r²SCAN+rVV10 gives C13H21NO3 in P2_1 an n-type DOS effective mass of 14 mₑ, a conduction band effective density of states N_c at 300 K of 1.3e+21 cm⁻³, a gap to the next-higher conduction band of 0.00 eV, an effective hole mass of 9.1 mₑ, a m*_DOS,h of 7.1 mₑ and an effective valence band density of states (300 K) of 4.7e+20 cm⁻³. r²SCAN+U predicts that V4NaO8 in Cm has an n-type DOS effective mass of 9.1 mₑ, a conduction band effective density of states N_c at 300 K of 6.9e+20 cm⁻³, a CB1–CB2 separation within the CBM spin channel of 0.07 eV, an exchange splitting between the conduction band minima of the two spin channels of 0.83 eV, an effective hole mass of 8.7 mₑ and a m*_DOS,h of 9.2 mₑ. r²SCAN+U+rVV10 predicts that CoAgRbBr5 in C2/c has an n-type DOS effective mass of 4.8 mₑ, a conduction band effective density of states N_c at 300 K of 2.7e+20 cm⁻³, a CB1–CB2 separation within the CBM spin channel of 0.00 eV, an effective hole mass of 1.4 mₑ, a m*_DOS,h of 4.2 mₑ and an effective valence band density of states (300 K) of 2.2e+20 cm⁻³. DFT-r2SCAN gives Na4PuMo4O16 in I41/a an n-type DOS effective mass of 24 mₑ, a conduction band effective density of states N_c at 300 K of 2.9e+21 cm⁻³, a CB1–CB2 separation within the CBM spin channel of 0.04 eV, a m*_DOS,h of 20 mₑ, an effective valence band density of states (300 K) of 2.2e+21 cm⁻³ and a ΔE to next VB (same spin) of 0.05 eV. r²SCAN+U gives Mn4Na8O11 in P1 an n-type DOS effective mass of 7.8 mₑ, a conduction band effective density of states N_c at 300 K of 5.5e+20 cm⁻³, a CB1–CB2 separation within the CBM spin channel of 0.06 eV, an exchange splitting between the conduction band minima of the two spin channels of 0.01 eV, an effective hole mass of 8.5 mₑ and a m*_DOS,h of 6.4 mₑ. DFT-r2SCAN predicts that TiYF7 in P2_1/c has an n-type DOS effective mass of 22 mₑ, a conduction band effective density of states N_c at 300 K of 2.5e+21 cm⁻³, a gap to the next-higher conduction band of 0.00 eV, an effective hole mass of 23 mₑ, a m*_DOS,h of 16 mₑ and an effective valence band density of states (300 K) of 1.6e+21 cm⁻³. r²SCAN+rVV10 predicts that Rb3KAu2As2 in Pm has an n-type DOS effective mass of 0.42 mₑ, a conduction band effective density of states N_c at 300 K of 6.9e+18 cm⁻³, a gap to the next-higher conduction band of 0.45 eV, an effective hole mass of 2.4 mₑ, a m*_DOS,h of 2.4 mₑ and an effective valence band density of states (300 K) of 9.3e+19 cm⁻³. DFT-r2SCAN predicts that GaPtAgO4 in Imma has an n-type DOS effective mass of 0.56 mₑ, a conduction band effective density of states N_c at 300 K of 1e+19 cm⁻³, a gap to the next-higher conduction band of 0.50 eV, an effective hole mass of 2.8 mₑ, a m*_DOS,h of 4.5 mₑ and an effective valence band density of states (300 K) of 2.4e+20 cm⁻³. DFT-r2SCAN predicts that Pd2Rb3F7 in I4/mmm has an n-type DOS effective mass of 11 mₑ, a conduction band effective density of states N_c at 300 K of 9.5e+20 cm⁻³, a CB1–CB2 separation within the CBM spin channel of 0.00 eV, an effective hole mass of 2.8 mₑ, a m*_DOS,h of 15 mₑ and an effective valence band density of states (300 K) of 1.5e+21 cm⁻³. r²SCAN+U gives monoclinic CrLi3F6 an n-type DOS effective mass of 12 mₑ, a conduction band effective density of states N_c at 300 K of 1e+21 cm⁻³, a CB1–CB2 separation within the CBM spin channel of 0.00 eV, an exchange splitting between the conduction band minima of the two spin channels of 0.85 eV, an effective hole mass of 34 mₑ and a m*_DOS,h of 12 mₑ. r²SCAN+rVV10 gives MoSbOF9 in P2_1/c an n-type DOS effective mass of 21 mₑ, a conduction band effective density of states N_c at 300 K of 2.4e+21 cm⁻³, a gap to the next-higher conduction band of 0.00 eV, a m*_DOS,h of 28 mₑ, an effective valence band density of states (300 K) of 3.8e+21 cm⁻³ and a valence-band separation E_v1 − E_v2 of 0.00 eV. DFT-r2SCAN gives PdCl3 (palladium trichloride) in C2/c an n-type DOS effective mass of 1.1 mₑ, a conduction band effective density of states N_c at 300 K of 3e+19 cm⁻³, a gap to the next-higher conduction band of 0.18 eV, an effective hole mass of 1.7 mₑ, a m*_DOS,h of 3.5 mₑ and an effective valence band density of states (300 K) of 1.6e+20 cm⁻³. r²SCAN+rVV10 predicts that CuBaAs in I4_1md has an n-type DOS effective mass of 0.12 mₑ, a conduction band effective density of states N_c at 300 K of 1e+18 cm⁻³, a gap to the next-higher conduction band of 1.24 eV, an effective hole mass of 0.43 mₑ, a m*_DOS,h of 2.3 mₑ and an effective valence band density of states (300 K) of 8.8e+19 cm⁻³. DFT-r2SCAN gives FrNbAs2O8 in C2/m an n-type DOS effective mass of 2.4 mₑ, a conduction band effective density of states N_c at 300 K of 9.6e+19 cm⁻³, a gap to the next-higher conduction band of 0.50 eV, an effective hole mass of 5.4 mₑ, a m*_DOS,h of 6.0 mₑ and an effective valence band density of states (300 K) of 3.7e+20 cm⁻³. DFT-r2SCAN gives ScLuN2 in R-3m an n-type DOS effective mass of 0.61 mₑ, a conduction band effective density of states N_c at 300 K of 1.2e+19 cm⁻³, a gap to the next-higher conduction band of 4.57 eV, an effective hole mass of 0.47 mₑ, a m*_DOS,h of 0.70 mₑ and an effective valence band density of states (300 K) of 1.5e+19 cm⁻³. DFT-r2SCAN predicts that Co3N22H8 in P2_1/c has an n-type DOS effective mass of 4.9 mₑ, a conduction band effective density of states N_c at 300 K of 2.8e+20 cm⁻³, a CB1–CB2 separation within the CBM spin channel of 0.00 eV, an exchange splitting between the conduction band minima of the two spin channels of 2.09 eV, an effective hole mass of 13 mₑ and a m*_DOS,h of 8.2 mₑ. DFT-r2SCAN predicts that Rb2N2F in C2/m has an n-type DOS effective mass of 4.2 mₑ, a conduction band effective density of states N_c at 300 K of 2.1e+20 cm⁻³, a CB1–CB2 separation within the CBM spin channel of 0.28 eV, an effective hole mass of 1.6 mₑ, a m*_DOS,h of 5.7 mₑ and an effective valence band density of states (300 K) of 3.4e+20 cm⁻³. DFT-r2SCAN predicts that PtMgSr3O6 in R-3c has an n-type DOS effective mass of 20 mₑ, a conduction band effective density of states N_c at 300 K of 2.3e+21 cm⁻³, a gap to the next-higher conduction band of 0.00 eV, an effective hole mass of 2.5 mₑ, a m*_DOS,h of 3.6 mₑ and an effective valence band density of states (300 K) of 1.7e+20 cm⁻³. r²SCAN+rVV10 predicts that C20H12Cl4N2 in P21/c has an n-type DOS effective mass of 3.5 mₑ, a conduction band effective density of states N_c at 300 K of 1.7e+20 cm⁻³, a gap to the next-higher conduction band of 0.00 eV, an effective hole mass of 5.4 mₑ, a m*_DOS,h of 6.5 mₑ and an effective valence band density of states (300 K) of 4.1e+20 cm⁻³. r²SCAN+rVV10 gives C2H4N6O2 in C2/c an n-type DOS effective mass of 13 mₑ, a conduction band effective density of states N_c at 300 K of 1.1e+21 cm⁻³, a gap to the next-higher conduction band of 0.00 eV, an effective hole mass of 2.5 mₑ, a m*_DOS,h of 2.4 mₑ and an effective valence band density of states (300 K) of 9.2e+19 cm⁻³. r²SCAN+rVV10 predicts that AgNaKSb in P2_1/m has an n-type DOS effective mass of 0.45 mₑ, a conduction band effective density of states N_c at 300 K of 7.6e+18 cm⁻³, a gap to the next-higher conduction band of 0.52 eV, an effective hole mass of 1.3 mₑ, a m*_DOS,h of 2.4 mₑ and an effective valence band density of states (300 K) of 9.5e+19 cm⁻³. r²SCAN+rVV10 predicts that ordered KBr0.625Cl0.375 in R-3m has an n-type DOS effective mass of 0.40 mₑ, a conduction band effective density of states N_c at 300 K of 6.5e+18 cm⁻³, a gap to the next-higher conduction band of 1.10 eV, an effective hole mass of 4.6 mₑ, a m*_DOS,h of 6.2 mₑ and an effective valence band density of states (300 K) of 3.9e+20 cm⁻³. r²SCAN+rVV10 gives KSbP2Se6 in P2_1 an n-type DOS effective mass of 4.9 mₑ, a conduction band effective density of states N_c at 300 K of 2.7e+20 cm⁻³, a gap to the next-higher conduction band of 0.00 eV, an effective hole mass of 2.4 mₑ, a m*_DOS,h of 2.9 mₑ and an effective valence band density of states (300 K) of 1.2e+20 cm⁻³. DFT-r2SCAN predicts that CuLa3O6 in Cmc2_1 has an n-type DOS effective mass of 10 mₑ, a conduction band effective density of states N_c at 300 K of 7.9e+20 cm⁻³, a CB1–CB2 separation within the CBM spin channel of 0.00 eV, an exchange splitting between the conduction band minima of the two spin channels of 3.40 eV, an effective hole mass of 4.7 mₑ and a m*_DOS,h of 5.1 mₑ. DFT-r2SCAN predicts that Cr2GaCsO8 in C2/m has an n-type DOS effective mass of 8.3 mₑ, a conduction band effective density of states N_c at 300 K of 6e+20 cm⁻³, a gap to the next-higher conduction band of 0.23 eV, an effective hole mass of 3.6 mₑ, a m*_DOS,h of 5.3 mₑ and an effective valence band density of states (300 K) of 3.1e+20 cm⁻³. r²SCAN+U+rVV10 gives InVCl4 in C2/c an n-type DOS effective mass of 5.2 mₑ, a conduction band effective density of states N_c at 300 K of 3e+20 cm⁻³, a CB1–CB2 separation within the CBM spin channel of 0.00 eV, an exchange splitting between the conduction band minima of the two spin channels of 1.31 eV, an effective hole mass of 1.0 mₑ and a m*_DOS,h of 2.0 mₑ. DFT-r2SCAN predicts that GaTlSiF6 in P3m1 has an n-type DOS effective mass of 6.1 mₑ, a conduction band effective density of states N_c at 300 K of 3.7e+20 cm⁻³, a gap to the next-higher conduction band of 0.29 eV, an effective hole mass of 3.0 mₑ, a m*_DOS,h of 8.4 mₑ and an effective valence band density of states (300 K) of 6.1e+20 cm⁻³. DFT-r2SCAN predicts that UMnLi2Se4 in P2/m has an n-type DOS effective mass of 4.2 mₑ, a conduction band effective density of states N_c at 300 K of 2.1e+20 cm⁻³, a CB1–CB2 separation within the CBM spin channel of 0.17 eV, an exchange splitting between the conduction band minima of the two spin channels of 0.61 eV, an effective hole mass of 1.8 mₑ and a m*_DOS,h of 3.7 mₑ. DFT-r2SCAN gives SrPoB2O6 in R-3 an n-type DOS effective mass of 2.5 mₑ, a conduction band effective density of states N_c at 300 K of 9.7e+19 cm⁻³, a gap to the next-higher conduction band of 0.80 eV, an effective hole mass of 3.3 mₑ, a m*_DOS,h of 12 mₑ and an effective valence band density of states (300 K) of 1.1e+21 cm⁻³. r²SCAN+rVV10 predicts that Al2HgTe3Se in P1 has an n-type DOS effective mass of 0.26 mₑ, a conduction band effective density of states N_c at 300 K of 3.3e+18 cm⁻³, a gap to the next-higher conduction band of 1.17 eV, an effective hole mass of 0.79 mₑ, a m*_DOS,h of 2.0 mₑ and an effective valence band density of states (300 K) of 7e+19 cm⁻³. DFT-r2SCAN predicts that RhSrRbF6 in Imma has an n-type DOS effective mass of 3.0 mₑ, a conduction band effective density of states N_c at 300 K of 1.3e+20 cm⁻³, a gap to the next-higher conduction band of 1.21 eV, a m*_DOS,h of 38 mₑ, an effective valence band density of states (300 K) of 5.9e+21 cm⁻³ and a valence-band separation E_v1 − E_v2 of 0.00 eV. r²SCAN+U gives CaFeS2O8 in C2/m an n-type DOS effective mass of 25 mₑ, a conduction band effective density of states N_c at 300 K of 3.2e+21 cm⁻³, a CB1–CB2 separation within the CBM spin channel of 0.08 eV, an effective hole mass of 13 mₑ, a m*_DOS,h of 13 mₑ and an effective valence band density of states (300 K) of 1.2e+21 cm⁻³.